Relaxed structures from a DFT study of one In atom on free-standing pristine monolayer 1H-MoS2, at 6% biaxial tension

They can include metastable forms and reference structures, such as a clean host or a free molecule. Learned potentials proposed many of the starting structures, and made any amorphous part.

A slab (InMo27S54, net moment 1 μB), relaxed in r2SCAN+rVV10:
82
Lattice="15.1323 8.7367 0 -15.1323 8.7367 0 0 0 17" pbc="T T F"
S -6.733 3.888 5.947
S 0.008 3.883 5.949
S 3.37 3.887 5.949
S 6.729 3.887 5.947
S -11.766 6.803 5.949
S -8.407 6.798 5.944
S -5.047 6.792 5.943
S -1.682 6.787 5.946
S 1.683 6.794 5.945
S 5.042 6.798 5.945
S 8.4 6.803 5.947
S -10.081 9.712 5.947
S -6.725 9.706 5.944
S -3.365 9.697 5.945
S -0.002 9.699 5.945
S 3.36 9.707 5.943
S 6.717 9.714 5.946
S -5.043 12.612 5.947
S -1.683 12.605 5.949
S 1.676 12.614 5.946
S 5.037 12.623 5.945
S -1.681 0.976 5.97
S 1.693 0.98 5.952
S -3.371 3.882 5.95
S 11.762 6.793 5.968
S 10.075 9.714 5.951
S 0.004 15.53 5.967
Mo -1.681 4.85 7.446
Mo -8.412 4.858 7.443
Mo -5.052 4.858 7.446
Mo 1.687 4.859 7.446
Mo 5.049 4.86 7.446
Mo 8.407 4.857 7.444
Mo -10.08 7.77 7.445
Mo -6.725 7.766 7.442
Mo -3.365 7.757 7.442
Mo 0 7.761 7.443
Mo 3.362 7.767 7.443
Mo 6.717 7.772 7.445
Mo -8.401 10.68 7.445
Mo -5.045 10.669 7.444
Mo -1.684 10.662 7.446
Mo 1.679 10.671 7.443
Mo 5.037 10.681 7.443
Mo 8.393 10.687 7.449
Mo -3.361 13.565 7.449
Mo -0.004 13.566 7.449
Mo 3.359 13.59 7.444
Mo 3.377 1.95 7.451
Mo 0.022 1.954 7.453
Mo -13.433 7.782 7.451
Mo 10.064 7.781 7.45
Mo 13.45 7.765 7.455
Mo 11.745 10.686 7.452
S -1.681 0.994 8.942
S -6.736 3.892 8.944
S -3.373 3.891 8.943
S 0.008 3.893 8.946
S 3.372 3.892 8.945
S 6.729 3.887 8.942
S -11.757 6.799 8.942
S -8.405 6.798 8.942
S -5.047 6.795 8.942
S -1.682 6.789 8.941
S 1.683 6.798 8.942
S 5.041 6.799 8.943
S 8.392 6.8 8.944
S 11.745 6.783 8.94
S -10.076 9.711 8.945
S -6.724 9.704 8.942
S -3.366 9.694 8.942
S -0.001 9.696 8.942
S 3.36 9.706 8.941
S 6.712 9.715 8.944
S -5.048 12.606 8.941
S -1.683 12.595 8.947
S 1.683 12.608 8.942
S 5.038 12.622 8.941
S 0.02 15.519 8.941
S 1.702 0.984 8.95
S 10.065 9.718 8.95
In 13.444 7.762 11.057

A slab (InMo27S54, net moment 1 μB), relaxed in r2SCAN+rVV10:
82
Lattice="15.1323 8.7367 0 -15.1323 8.7367 0 0 0 17" pbc="T T F"
S -1.696 0.978 5.94
S 1.689 0.979 5.941
S -6.74 3.89 5.924
S -3.379 3.891 5.925
S -0.004 3.888 5.928
S 3.372 3.889 5.926
S 6.731 3.891 5.924
S -11.772 6.796 5.93
S -8.414 6.803 5.925
S -5.054 6.8 5.923
S -1.688 6.793 5.923
S 1.681 6.792 5.924
S 5.045 6.8 5.922
S 8.406 6.802 5.923
S 11.764 6.796 5.926
S -10.081 9.719 5.926
S -6.725 9.712 5.923
S -3.366 9.704 5.922
S -0.005 9.698 5.925
S 3.358 9.704 5.923
S 6.717 9.713 5.921
S 10.073 9.719 5.925
S -5.043 12.622 5.923
S -1.683 12.608 5.927
S 1.676 12.608 5.927
S 5.034 12.622 5.924
S -0.005 15.521 5.94
Mo -3.392 1.959 7.427
Mo -0.005 1.956 7.426
Mo 3.386 1.959 7.429
Mo -8.419 4.859 7.422
Mo -5.059 4.862 7.423
Mo -1.692 4.857 7.424
Mo 1.686 4.855 7.424
Mo 5.051 4.863 7.423
Mo 8.409 4.859 7.421
Mo -10.089 7.776 7.425
Mo -6.73 7.772 7.422
Mo -3.369 7.766 7.421
Mo -0.005 7.76 7.422
Mo 3.362 7.766 7.421
Mo 6.723 7.772 7.42
Mo 10.082 7.773 7.423
Mo 13.435 7.76 7.426
Mo -8.399 10.686 7.424
Mo -5.044 10.679 7.421
Mo -1.686 10.668 7.424
Mo 1.677 10.667 7.425
Mo 5.037 10.68 7.421
Mo 8.391 10.686 7.423
Mo -3.364 13.588 7.424
Mo -0.003 13.563 7.429
Mo 3.357 13.586 7.425
Mo 1.687 16.497 7.427
S -1.696 0.978 8.916
S 1.688 0.979 8.916
S -6.741 3.891 8.921
S -3.383 3.898 8.921
S -0.004 3.893 8.922
S 3.376 3.898 8.923
S 6.734 3.892 8.921
S -11.767 6.793 8.924
S -8.411 6.802 8.92
S -5.054 6.802 8.92
S -1.689 6.795 8.92
S 1.682 6.795 8.919
S 5.046 6.803 8.92
S 8.404 6.801 8.918
S 11.758 6.793 8.923
S -10.073 9.718 8.924
S -6.722 9.712 8.921
S -3.368 9.703 8.921
S -0.005 9.696 8.922
S 3.36 9.702 8.921
S 6.715 9.712 8.92
S 10.065 9.717 8.92
S -5.045 12.62 8.919
S -1.689 12.602 8.922
S 1.681 12.601 8.923
S 5.036 12.62 8.921
S -0.005 15.522 8.917
In -0.003 0.008 11.079

A slab (InMo27S54, net moment 1 μB), relaxed in r2SCAN+rVV10:
82
Lattice="15.1323 8.7367 0 -15.1323 8.7367 0 0 0 17" pbc="T T F"
S -3.392 3.878 5.942
S -0.035 3.879 5.947
S 6.718 3.88 5.946
S -8.433 6.776 5.942
S -5.073 6.788 5.94
S -1.713 6.787 5.942
S 1.652 6.783 5.944
S 5.03 6.783 5.944
S 8.395 6.787 5.941
S 11.756 6.788 5.941
S -6.743 9.703 5.942
S -3.385 9.699 5.939
S -0.025 9.693 5.94
S 3.341 9.686 5.941
S 6.707 9.693 5.939
S 10.067 9.7 5.94
S 13.426 9.703 5.944
S -5.057 12.615 5.941
S -1.699 12.606 5.94
S 1.661 12.597 5.941
S 5.02 12.597 5.941
S 8.382 12.606 5.939
S -0.018 15.514 5.944
S 3.34 15.504 5.946
S 1.656 0.957 5.963
S 3.341 3.875 5.963
S -10.107 9.694 5.962
Mo -0.04 1.944 7.447
Mo -5.073 4.846 7.439
Mo -1.718 4.85 7.445
Mo 1.638 4.85 7.447
Mo 5.044 4.851 7.446
Mo 8.401 4.851 7.443
Mo -10.113 7.731 7.445
Mo -6.75 7.756 7.438
Mo -3.392 7.759 7.439
Mo -0.031 7.756 7.441
Mo 3.341 7.75 7.44
Mo 6.713 7.756 7.44
Mo 10.074 7.759 7.439
Mo 13.432 7.756 7.44
Mo -8.41 10.681 7.445
Mo -5.059 10.673 7.439
Mo -1.703 10.666 7.438
Mo 1.659 10.658 7.439
Mo 5.023 10.658 7.439
Mo 8.385 10.666 7.438
Mo 11.742 10.673 7.441
Mo -3.377 13.583 7.439
Mo -0.019 13.57 7.44
Mo 3.341 13.561 7.444
Mo 6.701 13.57 7.439
Mo 1.663 16.468 7.447
Mo 3.341 1.93 7.452
S 1.639 0.947 8.939
S -3.398 3.878 8.94
S -0.043 3.884 8.945
S 3.341 3.895 8.939
S 6.726 3.884 8.943
S -8.426 6.771 8.937
S -5.073 6.787 8.937
S -1.716 6.791 8.94
S 1.65 6.792 8.939
S 5.032 6.792 8.938
S 8.397 6.791 8.939
S 11.755 6.787 8.937
S -10.088 9.683 8.937
S -6.735 9.7 8.937
S -3.383 9.7 8.937
S -0.026 9.695 8.937
S 3.341 9.688 8.937
S 6.708 9.695 8.937
S 10.065 9.7 8.937
S 13.417 9.699 8.939
S -5.053 12.614 8.939
S -1.701 12.605 8.937
S 1.659 12.593 8.939
S 5.023 12.593 8.939
S 8.382 12.605 8.937
S -0.024 15.507 8.938
S 3.342 15.495 8.943
In -11.789 10.664 11.061

A slab (InMo27S54, net moment 1 μB), relaxed in r2SCAN+rVV10:
82
Lattice="15.1323 8.7367 0 -15.1323 8.7367 0 0 0 17" pbc="T T F"
S -3.362 4.206 6.931
S 8.123 6.626 6.927
S 0.543 15.199 6.888
S -1.828 1.325 6.981
S 3.319 3.843 6.998
S -6.67 3.867 6.997
S 0.001 3.975 6.996
S -11.507 6.694 6.975
S 4.96 6.724 6.988
S 11.421 6.73 7.002
S -8.296 6.757 6.987
S 1.67 6.808 6.989
S -5.02 6.898 6.988
S -1.651 6.921 6.987
S 3.437 9.632 6.989
S -13.43 9.669 7.021
S -10.083 9.652 6.999
S -6.741 9.702 6.989
S 0.035 9.735 6.997
S 6.759 9.663 6.997
S 10.148 9.656 7.035
S -3.346 9.767 6.996
S -8.509 12.526 6.986
S 1.893 12.451 6.985
S 5.171 12.543 6.99
S -5.142 12.564 6.998
S -1.639 12.665 7.033
Mo 0.016 2.069 8.5
Mo -3.394 2.434 8.5
Mo -8.315 4.818 8.5
Mo 4.977 4.789 8.5
Mo 1.67 4.886 8.5
Mo -5.034 4.985 8.5
Mo -1.674 5.023 8.5
Mo 9.641 7.523 8.5
Mo -13.108 7.639 8.5
Mo -9.944 7.701 8.5
Mo 3.348 7.721 8.5
Mo 6.613 7.688 8.5
Mo -6.69 7.792 8.5
Mo 0.024 7.82 8.5
Mo -3.337 7.854 8.5
Mo 11.928 8.625 8.5
Mo -11.77 10.637 8.5
Mo -8.439 10.625 8.5
Mo 1.791 10.588 8.5
Mo 5.113 10.614 8.5
Mo -5.077 10.66 8.5
Mo -1.653 10.713 8.5
Mo 8.42 10.663 8.5
Mo 0.276 13.4 8.5
Mo -6.883 13.494 8.5
Mo -3.496 13.519 8.5
Mo 3.542 13.491 8.5
In -0.823 16.428 8.5
S -1.828 1.325 10.018
S 3.319 3.842 10.002
S -6.67 3.867 10.003
S 0.001 3.975 10.004
S -11.507 6.694 10.024
S 4.96 6.725 10.012
S 11.422 6.73 9.998
S -8.296 6.757 10.013
S 1.67 6.808 10.012
S -5.02 6.898 10.013
S -1.651 6.92 10.014
S 3.437 9.632 10.012
S -13.431 9.669 9.979
S -10.084 9.652 10.001
S -6.741 9.702 10.011
S 0.036 9.735 10.003
S 6.759 9.663 10.003
S 10.149 9.656 9.965
S -3.346 9.767 10.004
S -8.509 12.525 10.015
S 1.893 12.451 10.015
S 5.171 12.544 10.011
S -5.141 12.564 10.002
S -1.639 12.665 9.967
S -3.362 4.205 10.069
S 8.123 6.626 10.074
S 0.543 15.199 10.112

A slab (InMo27S54, net moment 1 μB), relaxed in r2SCAN+rVV10:
82
Lattice="15.1323 8.7367 0 -15.1323 8.7367 0 0 0 17" pbc="T T F"
S -1.68 7.117 6.924
S -12.912 9.377 6.887
S 9.804 9.538 6.919
S -3.303 3.831 7.028
S 3.383 3.845 7.016
S -0.146 4.235 6.977
S -8.281 6.719 6.982
S 8.304 6.701 6.978
S 11.672 6.739 6.991
S -4.989 6.779 6.989
S 5 6.754 6.992
S 1.682 6.885 6.99
S -9.828 9.607 6.97
S 6.641 9.636 6.98
S 13.104 9.641 6.997
S -6.615 9.669 6.979
S 3.351 9.719 6.982
S -3.338 9.81 6.98
S 0.031 9.832 6.979
S 5.117 12.545 6.981
S -8.402 12.564 6.993
S -5.059 12.614 6.982
S 1.716 12.648 6.991
S 8.439 12.575 6.989
S -1.664 12.679 6.989
S 3.573 15.365 6.979
S 0.042 15.578 7.028
In 0.859 1.868 8.508
Mo -1.524 2.8 8.495
Mo -5.032 4.838 8.492
Mo 5.044 4.813 8.495
Mo 1.698 4.98 8.495
Mo -1.713 5.345 8.494
Mo -9.91 7.666 8.494
Mo -6.634 7.73 8.492
Mo 6.658 7.701 8.493
Mo 9.931 7.67 8.493
Mo 13.317 7.694 8.494
Mo 3.352 7.798 8.494
Mo -3.353 7.897 8.492
Mo 0.008 7.935 8.493
Mo 11.322 10.435 8.493
Mo -11.427 10.553 8.497
Mo -8.263 10.613 8.494
Mo 5.029 10.633 8.493
Mo 8.294 10.601 8.492
Mo -5.009 10.704 8.492
Mo 1.705 10.732 8.493
Mo -1.655 10.766 8.493
Mo -6.757 13.537 8.493
Mo 3.472 13.501 8.494
Mo 6.794 13.526 8.492
Mo -3.395 13.572 8.493
Mo 0.028 13.625 8.494
Mo 1.957 16.312 8.496
S -3.304 3.832 9.959
S 3.385 3.846 9.976
S -0.148 4.239 10.014
S -8.28 6.719 10.003
S 8.304 6.701 10.008
S 11.671 6.738 9.996
S -4.989 6.779 9.995
S 5.001 6.756 9.996
S 1.682 6.886 9.999
S -9.825 9.606 10.019
S 6.641 9.637 10.005
S 13.101 9.641 9.992
S -6.614 9.669 10.006
S 3.351 9.72 10.005
S -3.339 9.81 10.005
S 0.03 9.832 10.007
S 5.118 12.544 10.004
S -8.401 12.564 9.995
S -5.059 12.613 10.004
S 1.717 12.647 9.996
S 8.439 12.575 9.995
S -1.664 12.678 9.997
S 3.575 15.363 10.01
S 0.042 15.577 9.961
S -1.681 7.118 10.062
S -12.905 9.372 10.113
S 9.803 9.538 10.066

A slab (InMo27S54, net moment 1 μB), relaxed in r2SCAN+rVV10:
82
Lattice="15.1323 8.7367 0 -15.1323 8.7367 0 0 0 17" pbc="T T F"
S 8.38 6.794 6.24
S 11.727 6.775 6.242
S -3.373 9.685 6.244
S 6.696 9.717 6.244
S 10.038 9.709 6.239
S -5.062 12.605 6.241
S -1.709 12.583 6.239
S -3.39 3.888 6.264
S -0.005 3.901 6.295
S 6.716 3.882 6.279
S -11.76 6.789 6.295
S -8.44 6.808 6.298
S -5.064 6.789 6.259
S -1.695 6.788 6.264
S 1.671 6.767 6.298
S 5.026 6.807 6.264
S -6.728 9.694 6.264
S -0.012 9.685 6.256
S 3.343 9.7 6.26
S 13.372 9.682 6.26
S 1.667 12.601 6.265
S 5.027 12.619 6.264
S 8.377 12.628 6.256
S -0.066 15.484 6.261
S 3.364 3.83 6.423
S -10.137 9.742 6.423
S 1.742 1.011 6.599
Mo 6.713 7.783 7.75
Mo 10.049 7.761 7.74
Mo -1.702 10.654 7.749
Mo 8.372 10.68 7.749
Mo -3.39 13.566 7.74
Mo -0.171 1.973 7.769
Mo -5.071 4.853 7.759
Mo -1.711 4.863 7.777
Mo 1.67 4.873 7.848
Mo 5.071 4.909 7.801
Mo 8.407 4.859 7.751
Mo 13.378 7.73 7.763
Mo -10.081 7.754 7.849
Mo -6.725 7.756 7.774
Mo -3.378 7.757 7.759
Mo -0.02 7.762 7.773
Mo 3.35 7.778 7.774
Mo -8.349 10.681 7.801
Mo -5.04 10.666 7.75
Mo 1.663 10.662 7.76
Mo 5.024 10.676 7.759
Mo 11.693 10.673 7.758
Mo -0.047 13.534 7.759
Mo 3.352 13.567 7.777
Mo 6.708 13.582 7.772
Mo 1.619 16.346 7.767
Mo 3.497 2.023 8.119
S 8.391 6.802 9.249
S 11.707 6.764 9.247
S -5.05 12.61 9.249
S -3.406 3.88 9.26
S -0.055 3.886 9.303
S 6.77 3.914 9.287
S -8.386 6.762 9.299
S -5.051 6.784 9.267
S -1.709 6.799 9.272
S 1.659 6.837 9.299
S 5.058 6.855 9.278
S -6.671 9.697 9.278
S -3.371 9.694 9.256
S -0.022 9.702 9.263
S 3.346 9.714 9.268
S 6.706 9.714 9.256
S 10.029 9.698 9.251
S 13.32 9.673 9.285
S -1.724 12.58 9.252
S 1.653 12.591 9.261
S 5.029 12.601 9.272
S 8.387 12.61 9.262
S -0.1 15.445 9.285
S 3.334 15.491 9.302
S 3.441 4.104 9.375
S -9.861 9.672 9.375
In 1.074 0.624 9.869
S 2.905 1.679 10.761

A slab (InMo27S54, net moment 1 μB), relaxed in r2SCAN+rVV10:
82
Lattice="15.1323 8.7367 0 -15.1323 8.7367 0 0 0 17" pbc="T T F"
In 0.003 1.941 5.941
S -6.736 3.889 8.058
S -3.383 3.895 8.053
S 0.003 3.908 8.061
S 3.387 3.896 8.053
S -8.411 6.798 8.061
S -5.053 6.804 8.058
S -1.689 6.803 8.06
S 1.695 6.803 8.058
S 5.059 6.803 8.058
S 8.416 6.799 8.061
S -13.426 9.693 8.061
S -10.073 9.712 8.06
S -6.721 9.71 8.059
S -3.364 9.707 8.059
S 0.003 9.7 8.061
S 3.369 9.707 8.06
S 6.727 9.71 8.06
S 10.078 9.712 8.058
S 13.431 9.695 8.061
S -8.39 12.625 8.058
S -5.039 12.617 8.06
S -1.681 12.605 8.059
S 1.686 12.605 8.059
S 5.045 12.617 8.06
S -3.362 15.519 8.06
S 0.004 15.506 8.054
S 3.368 15.518 8.059
Mo 0.003 1.941 9.546
Mo -3.381 1.956 9.551
Mo 3.385 1.958 9.552
Mo -8.411 4.856 9.559
Mo -5.056 4.863 9.554
Mo -1.702 4.862 9.551
Mo 1.708 4.864 9.551
Mo 5.062 4.862 9.553
Mo -10.09 7.767 9.558
Mo -6.729 7.771 9.558
Mo -3.368 7.77 9.557
Mo 0.004 7.761 9.557
Mo 3.373 7.769 9.557
Mo 6.734 7.771 9.558
Mo 10.094 7.77 9.558
Mo -8.396 10.683 9.557
Mo -5.041 10.678 9.559
Mo -1.68 10.669 9.558
Mo 1.685 10.67 9.558
Mo 5.047 10.678 9.559
Mo 8.403 10.683 9.557
Mo -6.715 13.593 9.558
Mo -3.36 13.581 9.557
Mo 0.002 13.573 9.554
Mo 3.365 13.582 9.558
Mo -1.674 16.477 9.552
Mo 1.682 16.476 9.552
S 0.003 3.888 11.034
S -13.444 9.704 11.034
S 13.449 9.705 11.034
S -6.731 3.889 11.056
S -3.375 3.89 11.052
S 3.379 3.892 11.052
S 6.737 3.888 11.056
S -8.412 6.799 11.056
S -5.051 6.8 11.056
S -1.687 6.795 11.053
S 1.693 6.795 11.055
S 5.057 6.799 11.055
S 8.417 6.8 11.056
S -10.081 9.715 11.054
S -6.723 9.71 11.058
S -3.362 9.705 11.058
S 0.004 9.698 11.056
S 3.368 9.705 11.058
S 6.728 9.71 11.058
S 10.087 9.715 11.055
S -5.038 12.618 11.058
S -1.679 12.608 11.056
S 1.683 12.608 11.056
S 5.045 12.618 11.058
S -3.356 15.524 11.054
S 0.004 15.515 11.053
S 3.361 15.524 11.055
